Calculated properties

At the rVV10 level, trigonal WMo$_{3}$S$_{4}$Se$_{2}$Te$_{2}$ in P3m1, No. 156 shows a lattice constant a of 3.335 Å, a lattice constant c of 26.20 Å, a density of 6.665 g/cm³ and a mean distance to the nearest neighbour of 2.557 Å.

According to r2SCAN, tetragonal LaIrAs in I4$_{1}$md, No. 109 (+2% (100) biaxial strain) has a lowest optical phonon at the zone centre (negative if imaginary) of 57.03 cm⁻¹.